First-principles data

Crystal & Space group & Method & net spin moment [μ_B/atom] \\
\hline
Gd-Ti-Ni-Sn compound GdTi$_3$Ni$_3$Sn$_4$ & R3m & r²SCAN & 0.66 \\
hafnium tantalum telluride (HfTaTe$_4$) & C2/m & r²SCAN+rVV10 & 0.00 \\
Zr$_2$BS & P6$_3$/mmc & r²SCAN & 0.00 \\
Ca$_2$AlSbO$_6$ & R3 & r²SCAN & 0.00 \\